- InGaZnO4 in the amorphous state, O atom (neighbours Ga at 1.99 Å (which has 5 O), In at 2.12 Å (6 O), In at 2.19 Å (6 O), In at 2.19 Å (6 O)), defect-free, quenched sample 6, 1 eV broadening, energy scale calibrated to ZnO's measured peak: LAK with a full core hole on r2SCAN geometries (remark: such values missed their lab check; a learned potential made the glass) rising-edge energy at 0.25 Mb in the O K-edge absorption spectrum 532.31 eV, O K-edge XAS centroid (528–548 eV) 538.64 eV, oxygen K-edge absorption peak energy (1st of 3 peaks) 534.3 eV, O K-edge XAS peak position (peak 2 of 3) 538.0 eV, photon energy at the 3rd of 3 O K-edge absorption maxima 540.1 eV